Calculations on an O atom (bonded to 3 In and 1 Zn; 2.78 Å from the defect) at an O vacancy with one H 3.4 Å away (charge -1; as H on metal; the missing O was bonded to 3 In and 1 Ga; the metals nearest to the vacant site are Ga at 1.5 Å, Zn at 1.9 Å, Ga at 2.2 Å, Zn at 3.2 Å and Ga at 3.3 Å) in amorphous InGaZnO4 (a-InGaZnO4) with DFT (r2SCAN) (remark: such values missed their lab check; a learned potential made the glass; metals trap two of the electrons, and in HSE06 such forms are almost never as stable as charge +1) yield a C_Q(¹⁷O) of 1.47 MHz and a quadrupolar asymmetry parameter ηQ of 0.57. With HSE06 on r2SCAN geometries, we obtain for an O atom (bonded to 1 In, 1 Ga and 1 Zn; to 1 In, 1 Ga and 2 Zn without the defect; 2.84 Å from the defect) at an O vacancy (charge +2; the missing O was bonded to 1 In, 1 Ga and 1 Zn; nearest metals Zn at 2.7 Å, Zn at 2.7 Å, Ga at 2.8 Å, In at 3.1 Å and Ga at 3.6 Å) in a-InGaZnO (In:Ga:Zn = 2:1:2) (remark: such values missed their lab check; a learned potential made the glass; includes a lasting rearrangement of the glass; the sign means little, as η is near 1) a C_Q(¹⁷O) of -4.85 MHz. Calculations on an O atom (bonded to 2 Ga and 1 Zn; to 1 In, 2 Ga and 1 Zn without the defect; 3.02 Å from the defect) at interstitial H (charge -1; as a hydroxyl; nearest metals Ga at 2.3 Å, Zn at 2.5 Å, Ga at 2.5 Å, Ga at 2.8 Å and Zn at 3.0 Å) in a-InGaZnO (In:Ga:Zn = 1:1:2) with DFT (r2SCAN) (remark: such values missed their lab check; a learned potential made the glass; metals trap two of the electrons, and in HSE06 such forms are almost never as stable as charge +1; includes a lasting rearrangement of the glass) yield a C_Q(¹⁷O) of 5.10 MHz and a quadrupolar asymmetry parameter ηQ of 0.42. Calculations on an O atom (bonded to 3 Ga; 3.64 Å from the defect) at an O vacancy (charge +2; the missing O was bonded to 2 Ga and 2 Zn; nearest metals Ga at 2.1 Å, Ga at 2.3 Å, Zn at 2.4 Å, Zn at 2.7 Å and Ga at 3.6 Å) in amorphous GaZnO_x (Ga/Zn = 2/1) with DFT (r2SCAN) (remark: such values missed their lab check; a learned potential made the glass) yield a C_Q(¹⁷O) of 6.65 MHz and a quadrupolar asymmetry parameter ηQ of 0.23. Calculations on an O atom (bonded to 3 In and 1 Zn; to 2 In and 2 Zn without the defect; 2.44 Å from the defect) at an O vacancy holding one H (charge +1; as H on metal; the missing O was bonded to 2 In and 2 Zn; nearest metals Zn at 1.8 Å, Zn at 2.0 Å, In at 2.1 Å, In at 3.0 Å and In at 3.7 Å) in amorphous InZnO_x (In/Zn = 2/1) with DFT (r2SCAN) (remark: such values missed their lab check; a learned potential made the glass; includes a lasting rearrangement of the glass) yield a C_Q(¹⁷O) of -2.46 MHz and a quadrupolar asymmetry parameter ηQ of 0.61. With DFT (r2SCAN), we obtain for an O atom (bonded to 3 In; 3.04 Å from the defect) at an O vacancy holding one H (charge -1; as H on metal; the missing O was bonded to 1 In and 2 Ga; nearest metals In at 1.5 Å, Ga at 2.1 Å, Ga at 2.1 Å, In at 3.2 Å and Ga at 3.4 Å) in amorphous InGaO_x (In/Ga = 2/1) (remark: such values missed their lab check; a learned potential made the glass; the structure isn't a minimum in HSE06; it may ionize in a larger cell; metals trap two of the electrons, and in HSE06 such forms are almost never as stable as charge +1) a C_Q(¹⁷O) of 4.62 MHz and a quadrupolar asymmetry parameter ηQ of 0.08. Calculations on an O atom (bonded to 2 Ga and 1 Zn; 2.63 Å from the defect) at an O vacancy with one H 2.1 Å away (charge -1; as H on metal; the missing O was bonded to 1 In, 1 Ga and 1 Zn; the metals nearest to the vacant site are Zn at 1.5 Å, Ga at 1.6 Å, In at 2.4 Å, Ga at 3.1 Å and Zn at 3.3 Å) in a-InGaZnO (In:Ga:Zn = 1:3:2) with DFT (r2SCAN) (remark: such values missed their lab check; a learned potential made the glass; the structure isn't a minimum in HSE06; metals trap two of the electrons, and in HSE06 such forms are almost never as stable as charge +1) yield a C_Q(¹⁷O) of 4.15 MHz and a quadrupolar asymmetry parameter ηQ of 0.64. Calculations on an O atom (of a hydroxyl; neighbours In at 2.20 Å (which has 5 O), In at 2.27 Å (4 O), In at 2.27 Å (6 O); H at 1.028 Å; 1.03 Å from the defect) at interstitial H (charge -1; as a hydroxyl; nearest metals In at 2.5 Å, In at 2.6 Å, In at 2.8 Å, In at 2.9 Å and In at 3.3 Å) in amorphous In2O3 with HSE06 on r2SCAN geometries (remark: such values missed their lab check; a learned potential made the glass; it may ionize in a larger cell; metals trap two of the electrons, and in HSE06 such forms are almost never as stable as charge +1) yield a C_Q(¹⁷O) of -3.88 MHz and a quadrupolar asymmetry parameter ηQ of 0.80. With DFT (r2SCAN), we obtain for an O atom (bonded to 3 In and 1 Ga; 2.77 Å from the defect) at interstitial H (charge -1; as a hydroxyl; nearest metals Ga at 2.4 Å, In at 2.7 Å, In at 2.8 Å, Ga at 3.0 Å and Ga at 3.1 Å) in amorphous InGaO_x (In/Ga = 1/1) (remark: such values missed their lab check; a learned potential made the glass; it may ionize in a larger cell; metals trap two of the electrons, and in HSE06 such forms are almost never as stable as charge +1) a C_Q(¹⁷O) of -1.58 MHz and a quadrupolar asymmetry parameter ηQ of 0.47. With HSE06 on r2SCAN geometries, we obtain for an O atom (bonded to 2 In, 1 Ga and 1 Zn; 3.15 Å from the defect) at interstitial H (charge -1; as a hydroxyl; nearest metals Ga at 2.4 Å, Ga at 2.6 Å, Zn at 2.7 Å, Ga at 2.8 Å and In at 3.0 Å) in a-InGaZnO (In:Ga:Zn = 1:4:1) (remark: such values missed their lab check; a learned potential made the glass; it may ionize in a larger cell; metals trap two of the electrons, and in HSE06 such forms are almost never as stable as charge +1) a C_Q(¹⁷O) of -3.51 MHz. Calculations on an O atom (bonded to 2 In and 1 Ga at 1.86 to 2.35 Å) in amorphous InGaO_x (In/Ga = 1/2) (defect-free, quenched sample 4) with HSE06 on r2SCAN geometries (remark: such values missed their lab check; a learned potential made the glass) yield a C_Q(¹⁷O) of 4.38 MHz. With DFT (r2SCAN), we obtain for an O atom (bonded to 3 In and 1 Ga at 2.05 to 2.28 Å) in a-InGaZnO (In:Ga:Zn = 3:1:1) (defect-free, quenched sample 7) (remark: such values missed their lab check; a learned potential made the glass) a C_Q(¹⁷O) of -1.99 MHz and a quadrupolar asymmetry parameter ηQ of 0.69. Calculations on an O atom (bonded to 2 In and 2 Ga; 2.88 Å from the defect) at an O vacancy (charge +2; the missing O was bonded to 2 In and 1 Ga; nearest metals In at 2.5 Å, Ga at 2.6 Å, In at 2.6 Å, In at 3.2 Å and In at 3.5 Å) in a-InGaZnO (In:Ga:Zn = 4:1:1) with HSE06 on r2SCAN geometries (remark: such values missed their lab check; a learned potential made the glass) yield a C_Q(¹⁷O) of -2.52 MHz. Calculations on an O atom (bonded to 1 Ga and 2 Zn; 3.38 Å from the defect) at interstitial H (charge -1; as H on metal; nearest metals Zn at 1.7 Å, Zn at 1.7 Å, Zn at 2.6 Å, Ga at 2.7 Å and Zn at 2.7 Å) in amorphous Ga-Zn oxide (Ga:Zn = 1:2) with HSE06 on r2SCAN geometries (remark: such values missed their lab check; a learned potential made the glass; usually not the lowest form at this charge) yield a C_Q(¹⁷O) of 5.09 MHz. With LAK on r2SCAN geometries, we obtain for an O atom (of a hydroxyl; neighbours In at 2.26 Å (which has 6 O), Zn at 2.34 Å (5 O), Zn at 2.42 Å (5 O), In at 2.64 Å (6 O); H at 0.968 Å; 0.97 Å from the defect) at interstitial H (charge -1; as a hydroxyl; nearest metals In at 2.5 Å, Zn at 2.6 Å, In at 2.7 Å, In at 2.7 Å and Zn at 2.8 Å) in a-InGaZnO (In:Ga:Zn = 1:2:1) (remark: such values missed their lab check; a learned potential made the glass; it may ionize in a larger cell; metals trap two of the electrons, and in HSE06 such forms are almost never as stable as charge +1; includes a lasting rearrangement of the glass) a C_Q(¹⁷O) of -6.65 MHz and a quadrupolar asymmetry parameter ηQ of 0.40. With HSE06 on r2SCAN geometries, we obtain for an O atom (bonded to 2 In and 2 Zn; 3.06 Å from the defect) at an O vacancy (charge 0; the missing O was bonded to 2 In and 2 Zn; nearest metals In at 1.2 Å, Zn at 2.0 Å, In at 2.5 Å, Zn at 2.7 Å and Zn at 3.6 Å) in amorphous InZnO_x (In/Zn = 1/5) (remark: such values missed their lab check; a learned potential made the glass; the sign means little, as η is near 1) a C_Q(¹⁷O) of 1.99 MHz. Calculations on an O atom (bonded to 1 Ga and 2 Zn at 1.79 to 1.95 Å) in a-InGaZnO (In:Ga:Zn = 1:1:4) (defect-free, quenched sample 6) with HSE06 on r2SCAN geometries (remark: such values missed their lab check; a learned potential made the glass) yield a C_Q(¹⁷O) of 4.92 MHz. Calculations on an O atom (bonded to 2 In and 2 Ga; 2.61 Å from the defect) at interstitial H (charge -1; as H on metal; nearest metals Ga at 1.7 Å, In at 1.9 Å, Ga at 2.8 Å, Ga at 3.0 Å and Ga at 3.0 Å) in a-InGaZnO (In:Ga:Zn = 2:3:1) with DFT (r2SCAN) (remark: such values missed their lab check; a learned potential made the glass; usually not the lowest form at this charge) yield a C_Q(¹⁷O) of 2.04 MHz and a quadrupolar asymmetry parameter ηQ of 0.73. Calculations on an O atom (bonded to 3 In and 1 Ga; 2.76 Å from the defect) at interstitial H (charge -1; as a hydroxyl; nearest metals Zn at 2.4 Å, Ga at 2.4 Å, In at 2.6 Å, In at 2.8 Å and Zn at 3.0 Å) in a-InGaZnO (In:Ga:Zn = 2:1:3) with DFT (r2SCAN) (remark: such values missed their lab check; a learned potential made the glass; metals trap two of the electrons, and in HSE06 such forms are almost never as stable as charge +1) yield a C_Q(¹⁷O) of -3.11 MHz and a quadrupolar asymmetry parameter ηQ of 0.83. With DFT (r2SCAN), we obtain for an O atom (bonded to 1 In and 3 Zn; 2.64 Å from the defect) at an O vacancy with two H 4.1 and 4.2 Å away (charge 0; as two H on metals; the missing O was bonded to 4 In; the metals nearest to the vacant site are In at 2.3 Å, In at 2.6 Å, In at 2.6 Å, In at 2.8 Å and Zn at 3.0 Å) in amorphous InZnO_x (In/Zn = 1/2) (remark: such values missed their lab check; a learned potential made the glass; the sign means little, as η is near 1) a C_Q(¹⁷O) of -2.00 MHz and a quadrupolar asymmetry parameter ηQ of 0.90. With DFT (r2SCAN), we obtain for an O atom (bonded to 2 In, 1 Ga and 1 Zn; 3.35 Å from the defect) at interstitial H (charge +1; as a hydroxyl; nearest metals In at 2.6 Å, In at 2.6 Å, Ga at 2.6 Å, Ga at 2.7 Å and In at 3.0 Å) in a-InGaZnO (In:Ga:Zn = 3:2:1) (remark: such values missed their lab check; a learned potential made the glass) a C_Q(¹⁷O) of 3.24 MHz and a quadrupolar asymmetry parameter ηQ of 0.67. Calculations on an O atom (bonded to 4 In; 3.24 Å from the defect) at an O vacancy holding one H (charge +1; as H on metal; the missing O was bonded to 4 In; nearest metals In at 2.2 Å, In at 2.4 Å, In at 2.6 Å, In at 2.7 Å and Ga at 2.9 Å) in amorphous InGaO_x (In/Ga = 3/1) with HSE06 on r2SCAN geometries (remark: such values missed their lab check; a learned potential made the glass) yield a C_Q(¹⁷O) of 1.31 MHz. With HSE06 on r2SCAN geometries, we obtain for an O atom (bonded to 4 In at 2.15 to 2.29 Å) in a-InGaZnO (In:Ga:Zn = 10:1:1) (defect-free, quenched sample 5) (remark: such values missed their lab check; a learned potential made the glass) a C_Q(¹⁷O) of -2.77 MHz. With DFT (r2SCAN), we obtain for an O atom (bonded to 4 Zn; 3.64 Å from the defect) at an O vacancy (charge +2; the missing O was bonded to 1 Ga and 2 Zn; nearest metals Ga at 2.4 Å, Zn at 2.7 Å, Zn at 2.7 Å, Zn at 2.7 Å and Zn at 2.8 Å) in amorphous Ga-Zn oxide (Ga:Zn = 1:5) (remark: such values missed their lab check; a learned potential made the glass) a C_Q(¹⁷O) of -1.60 MHz and a quadrupolar asymmetry parameter ηQ of 0.78.